First-principles data

According to DFT (r2SCAN), a film of largely disordered HfNi on ZrO2, with 7 O/nm² at the interface (remark: a learned potential made the glass; this method failed its lab check) has an effective work function of 3.672 eV.